process e⁻ + SbH2(SiH3) → SbH2⁻ + SiH3 (DEA, gas phase) by CCSD(T)//ωB97X-D3(BJ) (remark: not checked against measurements) → thermochemical threshold energy at 0 K 1.07 eV
the gas-phase dissociative electron attachment e⁻ + BMe2(OAc) → BMe2⁻ + OAc by PBE0-D3(BJ)//ωB97X-D3(BJ) (remark: not checked against measurements) → thermochemical threshold energy at 0 K 5.59 eV